Simulation summary

CCHCHO/Pt(111)
functional: rev-vdW-DF2
minimum bond length from adsorbed-species carbon to surface platinum: 1.96 angstrom
minimum bond length from adsorbed-species oxygen to surface platinum: 2.15 angstrom
longest carbon-carbon bond length in the adsorbate: 1.45 angstrom
length of the longest C-H bond within the adsorbed species: 1.11 angstrom
C–O bond length in the adsorbate: 1.25 angstrom